First-principles data

yttrium on the hafnium site near the interface of a-HfO₂ on a-InGaZn₄O₇, 0.7 Å into the amorphous HfO2 from interface 1, at a site bonded to 5 O by HISS (remark: one site in one model; involves a charge at which the stack's own anions bond to each other; the same calculation in HSE06 missed its lab check) => (+1/-1) charge transition level above the a-InGaZn₄O₇ VBM 2.17 eV
interstitial F near the a-Al₂O₃/a-InGaZn₄O₇ interface, 0.1 Å into the amorphous Al2O3 from interface 1, bonded to 1 Al + 1 Zn at charge +1, bonded to 2 Al at charge -1 by hybrid DFT (HSE06) (remark: one site in one model; a metastable level; the glass itself may hold the carrier; includes a wider rearrangement of the stack; involves a charge at which the stack's own anions bond to each other; the defect moves or rebonds away from this site; not converged with the cell's size; this method missed its lab check) => (+1/0) charge transition level above the a-InGaZn₄O₇ VBM 0.94 eV, trap level (+1/0) below EC of a-InGaZn₄O₇ 1.54 eV, (+1/0) charge transition level above the a-Al₂O₃ VBM 0.79 eV, trap level (+1/0) below EC of a-Al₂O₃ 4.64 eV